DFT results

With r2SCAN+U, we obtain for NiCrO(AsO4) (C2/c, No. 15) a density ρ of 4.80 g/cm³ and a signed distance to the hull of all other phases (positive above) of 1 meV/atom.
With DFT-r2SCAN, we obtain for Mn3RuC (P-4m2, No. 115) a mean atomic volume of 11.9 A^3/atom.
With DFT-r2SCAN, we obtain for K3Ag3BiSb (R3m, No. 160) a ΔHf of -0.38 eV per atom.
With DFT-r2SCAN, we obtain for YAgSn (P63mc) a density ρ of 7.34 g/cm³, a signed distance to the hull of all other phases (positive above) of -80 meV/atom, a cohesive energy per atom of 4.08 eV per atom and a DOS at EF of 0.13 per eV per atom.